Formula  Case  Functional  Remark  Result
amorphous SiO2 surface with a coverage of 4.1 OH/nm²  etch step (*O)3SiF + PF5(g) → (*O)2SiF2 + *OPF4 (PF5 breaking the Si-O back bond), Si center, neighbors before reaction F (1.58 Å), O (1.60 Å), O (1.61 Å) and O (1.63 Å), scission of the 1.60 Å bond, 1.45 nm² cell  HSE06-D3(BJ)//r2SCAN+rVV10  not checked against measurements; one patch of a glass that a learned potential made; one site of one small amorphous model; the reference surface relaxed to a lower form; the surface is metastable, as it has a lower form  binding energy of the reactant to the surface (negative if bound) -0.45 eV; E_rxn (product minus isolated reactants) 0.16 eV; ΔEr for the best of the sites examined (separated reactants to product) -1.54 eV
F/Ge(100)-(2×1) with F-Ge-Ge-F dimers  etch step (*Ge)GeF3 + H2O(g) → *GeH + GeF3(OH)(g) (H2O breaking the last Ge-Ge back bond; once the site has reacted with 2 F2), in-plane cell area of 1.28 nm²  rev-vdW-DF2//r2SCAN+rVV10  not checked against measurements  binding energy of the reactant to the surface (negative if bound) -0.88 eV
H/Si(111) at a coverage of one H on every top-layer Si atom  etch step (*Si)3SiBr + H2O(g) → (*Si)2SiBr(OH) + *SiH (H2O breaking the Si-Si back bond), in-plane cell area of 1.15 nm²  r2SCAN+rVV10  not checked against measurements  binding energy of the reactant to the surface (negative if bound) -0.18 eV; E_rxn (product minus isolated reactants) 0.15 eV